Computed values

We ran rVV10 on MoTaS$_{2}$Te$_{2}$ (P3m1) and found that its bulk modulus B$_{0}$ is 48 GPa.
When K2TaVO6 (P4/mmm) is calculated with PET-MAD-S 1.6 (machine-learned potential), the bulk modulus B$_{0}$ is 187 GPa.
We ran GFN1-xTB (tight binding) on CSi3 (Cmcm) and found that its bulk modulus B$_{0}$ is 130 GPa.
When AlNO$_{4}$ (P3$_{2}$21) is calculated with DFT (PBEsol), the bulk modulus B$_{0}$ is 77 GPa.
We ran DFT (PBEsol) on VThB$_{4}$ (Cmmm) and found that its bulk modulus B$_{0}$ is 225 GPa.
When TiBaO$_{2}$S (Pm) is calculated with DFT (LDA), the bulk modulus B$_{0}$ is 72 GPa.
We ran PET-OMat-S (machine-learned potential) on ordered PdSi$_{0.25}$Ge$_{0.75}$ (Pm) and found that its bulk modulus B$_{0}$ is 127 GPa.
When cadmium germanium diarsenide (Aem2) is calculated with SevenNet-l3i5 (machine-learned potential), the bulk modulus B$_{0}$ is 48 GPa. When CdGeAs2 (I-42d) is measured, the bulk modulus is 70 GPa.